Relaxed structures from a DFT study of Si on Hf's site in a stack of monoclinic HfO2(010) between Mo(110) electrodes with 5.6 more O per nm²

They can include metastable forms and reference structures, such as a clean host or a free molecule. Learned potentials proposed many of the starting structures, and made any amorphous part.

A periodic cell (Hf55Mo75O124Si), relaxed in r2SCAN:
255
Lattice="10.59 0 0 -1.6816 10.0883 0 -0.1836 -0.7258 30.254" pbc="T T T"
Mo 4.977 2.496 0.039
Mo 7.862 5.655 0.005
Mo 7.56 0.502 0.096
Mo 7.635 3.096 0.08
Mo -0.207 3.842 0.116
Mo -0.065 6.468 0.066
Mo 8.116 8.359 0.056
Mo 0.197 9.122 0.104
Mo 6.175 1.394 2.14
Mo 3.75 3.445 2.131
Mo 3.991 6.129 2.117
Mo 4.223 8.796 2.109
Mo 6.985 9.501 2.145
Mo 0.771 0.051 2.154
Mo 3.479 0.729 2.161
Mo 8.957 2.099 2.234
Mo 1.021 2.723 2.169
Mo 6.446 4.113 2.238
Mo 9.132 4.782 2.241
Mo 1.293 5.455 2.214
Mo 6.66 6.791 2.207
Mo -1.182 7.427 2.218
Mo 1.526 8.109 2.201
Mo 7.412 0.413 4.383
Mo 10.109 1.073 4.395
Mo 2.25 1.754 4.378
Mo 4.946 2.423 4.369
Mo 7.662 3.103 4.385
Mo -0.202 3.772 4.43
Mo 2.512 4.462 4.382
Mo 5.19 5.11 4.4
Mo 7.923 5.784 4.431
Mo 0.046 6.45 4.435
Mo 2.772 7.145 4.4
Mo 5.476 7.802 4.387
Mo 8.193 8.479 4.426
Mo 0.302 9.139 4.414
Mo 3.025 9.816 4.362
Mo 6.204 1.387 6.518
Mo 1.06 2.768 6.545
Mo 0.77 0.037 6.65
Mo 3.498 0.75 6.587
Mo 8.915 2.066 6.614
Mo 3.728 3.443 6.643
Mo 6.405 4.092 6.567
Mo 9.167 4.775 6.631
Mo 6.674 6.779 6.622
Mo 1.523 8.138 6.625
Mo 4.248 8.817 6.612
Mo 6.956 9.448 6.628
Mo 1.272 5.463 6.666
Mo 3.966 6.134 6.66
Mo -1.199 7.429 6.687
Mo 3.056 9.843 8.642
Mo 10.199 1.291 8.683
Mo 5.027 2.37 8.724
Mo 7.58 2.941 8.708
Mo 7.86 5.629 8.744
Mo 0.257 9.193 8.736
Mo 7.403 0.385 8.846
Mo 2.242 1.732 8.788
Mo 2.41 4.305 8.827
Mo 5.277 5.104 8.842
Mo -0.204 3.9 8.868
Mo 2.7 7.237 8.893
Mo 5.452 7.772 8.861
Mo 8 8.428 8.917
Mo 0.074 6.542 8.951
O 9.325 0.083 9.998
O 3.549 5.442 10.07
O 9.416 5.414 10.222
O -0.92 8.13 10.223
O 2.131 0.243 10.631
O -0.26 2.521 10.551
O 2.382 2.896 10.552
O 6.517 5.247 10.624
O 6.809 7.846 10.604
O 4.073 7.892 10.553
O 4.992 2.776 10.699
O 7.745 2.92 10.715
O 1.372 7.102 10.657
O 7.014 0.343 10.952
Hf 3.641 1.462 11.508
Hf 8.791 1.392 11.554
Hf 8.037 6.395 11.55
Hf 2.922 6.428 11.755
Hf 0.29 8.663 11.903
Hf 0.953 3.415 11.976
Hf 6.319 3.611 12.008
Hf 5.467 8.717 12.003
O 2.061 9.694 12.498
O 2.592 4.668 12.645
O 7.185 9.762 12.718
O 7.952 4.779 12.776
O -1.187 7.331 12.888
O -0.425 2.22 13.067
O 2.243 2.171 13.051
O 4.881 2.267 13.122
O 4.116 7.36 13.115
O 7.539 2.283 13.208
O 1.479 7.331 13.179
O 6.754 7.278 13.151
O 0.04 4.719 13.335
O 5.281 4.806 13.359
O -0.671 9.732 13.401
O 6.283 -0.323 13.579
Hf 3.666 3.673 14.132
Hf 8.159 8.661 14.093
Hf 8.96 3.661 14.157
Hf 2.859 8.75 14.172
Hf 0.144 6.415 14.539
Hf 0.97 1.346 14.57
Hf 6.249 1.417 14.624
Hf 5.46 6.435 14.623
O 4.485 0.374 15.248
O 9.843 0.304 15.251
O 3.697 5.395 15.253
O 9.026 5.361 15.282
O 2.374 2.78 15.574
O -1.064 7.796 15.636
O 1.58 7.842 15.649
O -0.243 2.766 15.674
O 5.03 2.825 15.697
O 7.704 2.768 15.743
O 4.228 7.834 15.727
O 6.878 7.826 15.657
O 1.071 5.38 16.009
O 1.857 0.331 16.066
O 7.163 0.365 16.133
O 6.356 5.335 16.071
Hf 8.951 1.35 16.71
Hf 3.582 1.429 16.727
Hf 8.064 6.396 16.745
Hf 2.789 6.456 16.728
Hf 0.197 8.673 17.137
Hf 0.989 3.673 17.161
Hf 5.5 8.732 17.204
Hf 6.3 3.579 17.264
O 3.598 -0.319 17.834
O 2.742 4.727 17.846
O 8.914 -0.336 17.854
O 8.035 4.63 17.871
O -0.482 2.28 18.201
O 4.798 2.3 18.153
O -1.23 7.312 18.182
O 4.068 7.391 18.224
O 2.193 2.299 18.259
O 1.423 7.312 18.271
O 6.722 7.31 18.292
O 0.971 -0.337 18.623
O 0.105 4.731 18.634
O 5.387 4.77 18.62
O 6.271 -0.21 18.715
O 7.278 2.199 18.728
Hf 3.717 3.684 19.282
Hf 2.844 8.725 19.294
Hf 8.168 8.712 19.32
Hf 8.965 3.672 19.389
Hf 1.029 1.377 19.738
Si 6.218 1.181 19.786
Hf 0.159 6.451 19.754
Hf 5.449 6.471 19.77
O 4.699 0.392 20.366
O 9.904 0.353 20.439
O 9.025 5.463 20.422
O 3.76 5.396 20.462
O 5.385 2.605 20.703
O -0.079 2.791 20.827
O 2.578 2.809 20.817
O 1.602 7.876 20.78
O 6.869 7.898 20.791
O -1.043 7.875 20.866
O 4.234 7.873 20.872
O 7.182 0.545 21.059
O 8.003 3.064 21.061
O 2.024 0.358 21.175
O 1.116 5.409 21.206
O 6.395 5.424 21.205
Hf 3.75 1.413 21.869
Hf 8.995 1.489 21.871
Hf 2.817 6.495 21.911
Hf 8.09 6.504 21.912
Hf 1.117 3.672 22.334
Hf 6.424 3.662 22.273
Hf 0.242 8.741 22.328
Hf 5.494 8.804 22.3
O 3.655 -0.285 23.023
O 8.876 -0.24 22.996
O 2.795 4.777 23.026
O 8.048 4.844 23.078
O 4.955 2.339 23.311
O -0.321 2.317 23.36
O -1.217 7.391 23.389
O 1.436 7.361 23.415
O 4.08 7.398 23.407
O 6.696 7.414 23.402
O 2.329 2.298 23.467
O 7.607 2.31 23.46
O 1.009 -0.257 23.794
O 6.242 -0.233 23.756
O 0.155 4.767 23.762
O 5.441 4.762 23.781
Hf 9.016 3.727 24.447
Hf 8.171 8.804 24.44
Hf 3.734 3.71 24.46
Hf 2.889 8.787 24.524
Hf 6.299 1.48 24.905
Hf 0.178 6.461 24.898
Hf 5.477 6.463 24.9
Hf 1.056 1.429 24.97
O 3.765 5.386 25.629
O 9.063 5.436 25.606
O 9.97 0.35 25.669
O 4.629 0.386 25.721
O 7.705 2.906 25.904
O 1.615 7.827 25.907
O 6.956 7.892 25.892
O -0.24 2.833 25.968
O 5.099 2.848 25.988
O 2.401 2.901 25.987
O -1.005 7.889 26.069
O 7.322 0.353 26.232
O 4.271 7.806 26.155
O 1.075 5.423 26.401
O 6.431 5.496 26.386
O 2.104 0.383 26.452
Hf 8.898 1.542 27.027
Hf 3.699 1.691 27.137
Hf 2.806 6.388 27.109
Hf 8.179 6.533 27.108
Hf 0.313 8.676 27.419
Hf 5.7 8.776 27.358
Hf 6.437 3.769 27.504
Hf 0.898 3.634 27.559
O 8.08 4.866 28.232
O 7.398 2.203 28.313
O 8.715 -0.072 28.372
O 1.983 7.816 28.436
O -0.448 2.27 28.474
O 2.178 2.363 28.506
O 4.738 3.075 28.486
O 2.144 4.968 28.53
O 6.809 7.402 28.474
O -0.874 7.221 28.633
O 3.943 0.494 28.828
O 4.224 6.077 28.82
O 1.106 -0.258 28.918
O 4.505 8.806 29.015
Mo 9.926 0.386 30.068
Mo 2.125 1.022 30.197
Mo 2.184 3.677 30.227
Mo 5.016 4.471 30.163
Mo 2.485 6.36 30.159
Mo 5.396 7.084 30.166
Mo 2.669 9.009 30.179

A periodic cell (Hf55Mo75O124Si), relaxed in r2SCAN:
255
Lattice="10.59 0 0 -1.6816 10.0883 0 -0.1836 -0.7258 30.254" pbc="T T T"
Mo 4.972 2.479 0.043
Mo 7.858 5.635 0.006
Mo 7.555 0.485 0.101
Mo 7.629 3.081 0.086
Mo -0.21 3.828 0.119
Mo -0.068 6.452 0.068
Mo 8.109 8.346 0.065
Mo 0.186 9.113 0.112
Mo 6.17 1.383 2.142
Mo 3.746 3.434 2.133
Mo 3.987 6.119 2.119
Mo 4.218 8.784 2.112
Mo 6.98 9.491 2.149
Mo 0.767 0.042 2.16
Mo 3.473 0.717 2.163
Mo 8.952 2.09 2.237
Mo 1.017 2.712 2.171
Mo 6.442 4.104 2.24
Mo 9.128 4.772 2.241
Mo 1.289 5.444 2.216
Mo 6.656 6.78 2.209
Mo -1.187 7.416 2.219
Mo 1.519 8.099 2.203
Mo 7.407 0.407 4.383
Mo 10.106 1.069 4.396
Mo 2.246 1.75 4.379
Mo 4.941 2.418 4.368
Mo 7.658 3.099 4.384
Mo -0.206 3.767 4.429
Mo 2.508 4.458 4.382
Mo 5.186 5.106 4.4
Mo 7.921 5.78 4.431
Mo 0.044 6.446 4.435
Mo 2.768 7.14 4.4
Mo 5.472 7.796 4.388
Mo 8.19 8.474 4.427
Mo 0.299 9.134 4.416
Mo 3.021 9.81 4.362
Mo 6.2 1.386 6.515
Mo 1.06 2.771 6.543
Mo 3.494 0.75 6.586
Mo 8.913 2.067 6.608
Mo 3.725 3.444 6.642
Mo 6.401 4.094 6.563
Mo 9.166 4.777 6.628
Mo 6.672 6.781 6.621
Mo 1.522 8.14 6.625
Mo 4.243 8.817 6.61
Mo 6.955 9.449 6.624
Mo 0.769 0.039 6.651
Mo 1.269 5.466 6.663
Mo 3.965 6.134 6.66
Mo -1.201 7.431 6.686
Mo 3.058 9.848 8.646
Mo 10.201 1.302 8.678
Mo 5.021 2.374 8.716
Mo 7.579 2.953 8.691
Mo 7.857 5.638 8.742
Mo 0.256 9.198 8.736
Mo 7.4 0.395 8.838
Mo 2.242 1.737 8.79
Mo 2.409 4.317 8.823
Mo 5.273 5.113 8.84
Mo -0.207 3.91 8.864
Mo 2.697 7.239 8.89
Mo 5.452 7.783 8.856
Mo 7.998 8.44 8.912
Mo 0.075 6.55 8.95
O 9.318 0.099 9.985
O 3.546 5.46 10.065
O 9.415 5.427 10.215
O -0.926 8.141 10.228
O -0.254 2.54 10.547
O 2.382 2.913 10.543
O 4.067 7.917 10.538
O 2.126 0.262 10.625
O 6.524 5.279 10.606
O 6.804 7.867 10.594
O 4.991 2.802 10.683
O 7.748 2.95 10.685
O 1.367 7.115 10.655
O 7.01 0.368 10.937
Hf 8.792 1.424 11.543
Hf 3.642 1.487 11.507
Hf 8.05 6.436 11.547
Hf 2.922 6.45 11.754
Hf 0.29 8.687 11.906
Hf 0.965 3.436 11.981
Hf 6.323 3.643 11.986
Hf 5.471 8.746 11.992
O 2.068 9.719 12.486
O 2.606 4.688 12.635
O 8.874 -0.297 12.692
O 7.957 4.811 12.751
O -1.18 7.369 12.886
O 2.249 2.197 13.058
O -0.418 2.252 13.063
O 4.89 2.291 13.099
O 7.544 2.302 13.146
O 6.764 7.315 13.149
O 4.12 7.39 13.101
O 1.487 7.361 13.176
O 0.059 4.76 13.315
O 5.288 4.837 13.341
O 1.023 -0.321 13.407
O 6.299 -0.303 13.574
Hf 3.685 3.689 14.126
Hf 8.967 3.697 14.129
Hf 8.158 8.729 14.102
Hf 2.867 8.781 14.165
Hf 0.146 6.444 14.535
Hf 0.955 1.368 14.593
Hf 6.269 1.454 14.596
Hf 5.467 6.475 14.605
O 4.492 0.404 15.229
O 9.829 0.356 15.242
O 3.71 5.423 15.236
O 9.034 5.41 15.254
O 2.396 2.802 15.584
O 7.708 2.828 15.617
O -1.059 7.843 15.635
O -0.244 2.823 15.687
O 5.053 2.858 15.656
O 1.586 7.875 15.65
O 4.229 7.866 15.723
O 6.852 7.908 15.661
O 1.092 5.406 15.998
O 6.383 5.394 16.034
O 1.868 0.365 16.089
O 7.132 0.426 16.156
Hf 3.629 1.453 16.726
Hf 2.802 6.476 16.702
Hf 8.077 6.464 16.724
Hf 8.913 1.467 16.775
Hf 1.043 3.682 17.146
Hf 0.203 8.707 17.138
Hf 6.372 3.629 17.213
Hf 5.515 8.791 17.19
O 8.917 -0.294 17.849
O 2.778 4.752 17.837
O 3.628 -0.305 17.859
O 8.055 4.806 17.886
O 4.858 2.359 18.1
O -0.327 2.279 18.204
O -1.216 7.351 18.182
O 4.086 7.426 18.22
O 2.265 2.311 18.272
O 7.658 2.371 18.259
O 1.429 7.311 18.269
O 6.716 7.367 18.293
O 0.127 4.746 18.608
O 5.425 4.771 18.626
O 0.996 -0.331 18.658
O 6.223 -0.119 18.828
Hf 3.743 3.675 19.241
Hf 8.991 3.661 19.302
Hf 2.798 8.646 19.291
Hf 8.163 8.73 19.316
Hf 1.039 1.4 19.733
Hf 0.139 6.439 19.749
Hf 5.465 6.463 19.759
Si 6.003 0.912 20.119
O 9.87 0.369 20.421
O 9.031 5.436 20.424
O 3.772 5.37 20.456
O 4.58 0.178 20.588
O 5.401 2.418 20.683
O -0.089 2.792 20.839
O 2.588 2.788 20.813
O 1.574 7.832 20.788
O 6.872 7.868 20.803
O 7.954 2.964 20.941
O 4.232 7.834 20.885
O -1.063 7.862 20.873
O 1.941 0.349 21.242
O 7.15 0.444 21.195
O 1.113 5.385 21.205
O 6.395 5.386 21.202
Hf 8.996 1.472 21.875
Hf 2.816 6.455 21.909
Hf 8.1 6.471 21.895
Hf 3.629 1.386 21.973
Hf 6.448 3.629 22.257
Hf 1.101 3.664 22.332
Hf 0.217 8.699 22.352
Hf 5.501 8.708 22.358
O 8.882 -0.284 23.009
O 2.804 4.738 23.022
O 8.069 4.772 23.032
O 3.583 -0.304 23.117
O 4.947 2.316 23.304
O -0.332 2.287 23.363
O 7.601 2.28 23.442
O 1.439 7.318 23.422
O 4.082 7.35 23.423
O 6.712 7.348 23.427
O -1.217 7.353 23.392
O 2.311 2.273 23.478
O 0.989 -0.294 23.821
O 6.231 -0.284 23.778
O 0.156 4.737 23.775
O 5.463 4.72 23.789
Hf 3.74 3.689 24.472
Hf 9.015 3.695 24.455
Hf 2.883 8.748 24.55
Hf 8.169 8.771 24.456
Hf 6.294 1.443 24.908
Hf 0.176 6.433 24.909
Hf 5.479 6.42 24.92
Hf 1.044 1.392 24.995
O 3.764 5.354 25.635
O 9.045 5.412 25.595
O 9.967 0.317 25.691
O 4.635 0.355 25.741
O 7.699 2.871 25.897
O 1.608 7.795 25.92
O 6.948 7.86 25.904
O -0.246 2.805 25.977
O 5.098 2.817 25.989
O 2.4 2.873 25.986
O -1.007 7.857 26.078
O 7.322 0.323 26.231
O 4.267 7.771 26.168
O 1.066 5.394 26.411
O 6.427 5.464 26.403
O 2.102 0.355 26.46
Hf 8.891 1.514 27.036
Hf 3.695 1.668 27.143
Hf 2.802 6.361 27.122
Hf 8.177 6.506 27.12
Hf 0.31 8.647 27.436
Hf 5.696 8.75 27.367
Hf 6.435 3.737 27.513
Hf 0.887 3.612 27.577
O 8.086 4.833 28.231
O 7.392 2.171 28.316
O 8.711 -0.098 28.377
O 1.987 7.794 28.439
O -0.455 2.238 28.484
O 2.174 2.342 28.509
O 4.731 3.056 28.487
O 2.146 4.944 28.535
O 6.809 7.378 28.48
O -0.873 7.199 28.635
O 3.94 0.475 28.832
O 4.222 6.059 28.824
O 1.099 -0.274 28.92
O 4.5 8.789 29.021
Mo 9.922 0.373 30.07
Mo 2.12 1.006 30.202
Mo 2.183 3.659 30.231
Mo 5.015 4.454 30.162
Mo 2.478 6.343 30.166
Mo 5.39 7.068 30.173
Mo 2.663 8.993 30.182

A periodic cell (Hf55Mo75O124Si), relaxed in r2SCAN:
255
Lattice="10.59 0 0 -1.6816 10.0883 0 -0.1836 -0.7258 30.254" pbc="T T T"
Mo 4.979 2.501 0.041
Mo 7.864 5.662 0.009
Mo 7.564 0.51 0.099
Mo 7.638 3.101 0.084
Mo -0.2 3.849 0.117
Mo -0.062 6.473 0.065
Mo 8.121 8.365 0.061
Mo 0.201 9.128 0.103
Mo 6.177 1.396 2.143
Mo 3.752 3.448 2.131
Mo 3.994 6.133 2.119
Mo 4.226 8.799 2.111
Mo 6.987 9.505 2.147
Mo 0.774 0.054 2.155
Mo 3.481 0.732 2.162
Mo 8.96 2.103 2.237
Mo 1.024 2.726 2.17
Mo 6.448 4.115 2.24
Mo 9.136 4.785 2.242
Mo 1.296 5.458 2.216
Mo 6.662 6.795 2.21
Mo -1.178 7.43 2.22
Mo 1.528 8.112 2.2
Mo 7.413 0.413 4.383
Mo 10.111 1.073 4.396
Mo 2.251 1.754 4.378
Mo 4.947 2.423 4.369
Mo 7.664 3.104 4.386
Mo -0.2 3.772 4.43
Mo 2.512 4.462 4.383
Mo 5.192 5.11 4.4
Mo 7.925 5.783 4.432
Mo 0.048 6.45 4.435
Mo 2.774 7.145 4.4
Mo 5.477 7.802 4.387
Mo 8.194 8.479 4.425
Mo 0.304 9.14 4.414
Mo 3.026 9.815 4.362
Mo 6.205 1.384 6.516
Mo 1.06 2.765 6.544
Mo 0.771 0.034 6.648
Mo 3.498 0.747 6.586
Mo 8.916 2.063 6.613
Mo 3.729 3.44 6.642
Mo 6.406 4.089 6.566
Mo 9.168 4.772 6.631
Mo 6.676 6.776 6.62
Mo 1.524 8.135 6.625
Mo 4.25 8.814 6.612
Mo 6.957 9.444 6.628
Mo 1.272 5.46 6.665
Mo 3.966 6.131 6.658
Mo -1.198 7.425 6.685
Mo 3.059 9.838 8.643
Mo 10.199 1.284 8.681
Mo 5.027 2.363 8.72
Mo 7.582 2.933 8.707
Mo 7.86 5.624 8.741
Mo 0.256 9.188 8.732
Mo 7.405 0.382 8.842
Mo 2.241 1.727 8.784
Mo 2.408 4.299 8.826
Mo 5.279 5.1 8.839
Mo -0.2 3.892 8.867
Mo 0.07 6.537 8.946
Mo 2.7 7.233 8.888
Mo 5.453 7.761 8.857
Mo 8 8.421 8.914
O 9.325 0.074 9.996
O 3.551 5.435 10.066
O 9.415 5.406 10.221
O -0.919 8.124 10.217
O -0.262 2.509 10.548
O 2.381 2.887 10.55
O 4.07 7.889 10.543
O 2.127 0.233 10.628
O 6.517 5.231 10.622
O 6.809 7.834 10.601
O 4.989 2.769 10.692
O 7.749 2.908 10.715
O 1.37 7.098 10.653
O 7.012 0.334 10.949
Hf 3.641 1.449 11.499
Hf 8.029 6.376 11.547
Hf 8.792 1.378 11.553
Hf 2.917 6.416 11.748
Hf 0.289 8.651 11.896
Hf 0.948 3.404 11.973
Hf 6.319 3.586 12.004
Hf 5.463 8.706 11.996
O 2.058 9.681 12.492
O 2.58 4.657 12.635
O 7.183 9.746 12.714
O 7.943 4.764 12.782
O -1.19 7.316 12.883
O 2.24 2.157 13.045
O -0.428 2.205 13.065
O 4.88 2.245 13.111
O 4.112 7.347 13.101
O 6.749 7.264 13.142
O 7.537 2.265 13.212
O 1.474 7.319 13.178
O 0.03 4.703 13.337
O 5.268 4.785 13.338
O -0.672 9.718 13.396
O 4.597 9.75 13.575
Hf 3.653 3.648 14.117
Hf 8.166 8.645 14.08
Hf 8.953 3.641 14.16
Hf 2.853 8.743 14.169
Hf 0.138 6.406 14.534
Hf 0.965 1.336 14.567
Hf 6.244 1.396 14.631
Hf 5.452 6.398 14.592
O 9.841 0.284 15.242
O 3.683 5.374 15.231
O 4.48 0.364 15.256
O 9.014 5.341 15.284
O 2.357 2.776 15.56
O -1.062 7.781 15.638
O 1.58 7.838 15.65
O 6.896 7.783 15.642
O -0.255 2.745 15.676
O 5.022 2.818 15.669
O 4.236 7.8 15.69
O 7.683 2.742 15.756
O 1.047 5.376 16.008
O 1.854 0.321 16.061
O 7.165 0.323 16.131
O 6.33 5.326 16.082
Hf 8.946 1.325 16.701
Hf 3.564 1.447 16.73
Hf 2.779 6.429 16.72
Hf 8.073 6.363 16.757
Hf 5.543 8.634 17.123
Hf 0.197 8.674 17.137
Hf 0.972 3.673 17.169
Hf 6.246 3.59 17.259
O 8.928 -0.363 17.839
O 3.617 -0.303 17.849
O 2.715 4.728 17.831
O 8.014 4.58 17.872
O 4.728 2.395 18.118
O -0.529 2.281 18.214
O 2.15 2.284 18.236
O -1.229 7.303 18.181
O 4.046 7.366 18.197
O 1.423 7.324 18.277
O 6.732 7.28 18.288
O 0.974 -0.335 18.623
O 6.364 -0.4 18.691
O 7.212 2.078 18.735
O 0.093 4.726 18.655
O 5.394 4.783 18.656
Hf 3.693 3.71 19.339
Hf 2.844 8.717 19.288
Hf 8.178 8.718 19.324
Hf 8.949 3.683 19.416
Si 6.429 0.909 19.677
Hf 1.001 1.399 19.739
Hf 0.157 6.462 19.756
Hf 5.436 6.49 19.774
O 4.854 0.568 20.273
O 3.673 5.51 20.391
O 9.002 5.473 20.416
O 9.918 0.355 20.466
O -0.162 2.812 20.849
O 2.412 2.82 20.776
O 1.613 7.901 20.771
O 6.88 7.916 20.793
O -1.028 7.882 20.866
O 4.232 7.928 20.887
O 7.266 0.479 21.039
O 4.966 3.015 20.95
O 7.891 3.033 21.024
O 2.097 0.361 21.108
O 1.077 5.449 21.243
O 6.358 5.484 21.251
Hf 3.74 1.518 21.846
Hf 8.984 1.519 21.897
Hf 2.813 6.521 21.921
Hf 8.096 6.519 21.921
Hf 1.098 3.697 22.332
Hf 6.364 3.696 22.289
Hf 0.267 8.784 22.313
Hf 5.52 8.774 22.337
O 3.703 -0.254 22.974
O 8.894 -0.228 23.011
O 2.81 4.782 23.006
O 8.07 4.854 23.065
O -0.316 2.337 23.372
O 2.337 2.318 23.439
O 4.963 2.301 23.393
O -1.206 7.416 23.391
O 1.44 7.401 23.414
O 4.091 7.401 23.418
O 6.714 7.415 23.427
O 7.612 2.32 23.458
O 1.03 -0.227 23.782
O 6.273 -0.234 23.772
O 0.169 4.784 23.791
O 5.449 4.769 23.822
Hf 8.19 8.819 24.449
Hf 3.736 3.719 24.466
Hf 9.012 3.752 24.455
Hf 2.891 8.824 24.506
Hf 6.304 1.499 24.91
Hf 0.182 6.488 24.9
Hf 5.477 6.478 24.929
Hf 1.06 1.452 24.97
O 3.758 5.396 25.635
O 9.056 5.464 25.605
O 4.637 0.395 25.729
O 9.99 0.367 25.674
O 7.706 2.923 25.909
O 1.626 7.847 25.904
O 6.966 7.909 25.903
O -0.24 2.851 25.974
O 2.403 2.912 25.976
O 5.102 2.863 26.014
O -0.998 7.91 26.075
O 7.334 0.365 26.243
O 4.279 7.813 26.171
O 1.066 5.449 26.416
O 6.429 5.513 26.411
O 2.11 0.399 26.45
Hf 8.903 1.555 27.029
Hf 3.703 1.703 27.141
Hf 2.806 6.406 27.111
Hf 8.185 6.548 27.12
Hf 0.324 8.694 27.417
Hf 5.705 8.791 27.363
Hf 6.439 3.779 27.515
Hf 0.895 3.652 27.565
O 8.089 4.876 28.238
O 7.405 2.214 28.319
O 8.724 -0.06 28.38
O 1.983 7.827 28.443
O -0.446 2.283 28.478
O 2.178 2.374 28.502
O 4.74 3.083 28.503
O 2.155 4.975 28.532
O 6.813 7.415 28.485
O -0.868 7.23 28.637
O 3.945 0.501 28.827
O 4.227 6.087 28.826
O 1.109 -0.25 28.918
O 4.509 8.816 29.022
Mo 9.93 0.393 30.072
Mo 2.126 1.03 30.197
Mo 2.185 3.682 30.226
Mo 5.022 4.482 30.168
Mo 2.489 6.365 30.162
Mo 5.4 7.09 30.17
Mo 2.672 9.018 30.181
